{"compound": "TaF₅ on unpassivated, bare Ru(0001)", "system": "molecular adsorption, coverage 0.99 nm⁻²", "method": "rev-vdW-DF2", "length of the shortest adsorbate-to-surface Ta-Ru bond [Å]": 2.81}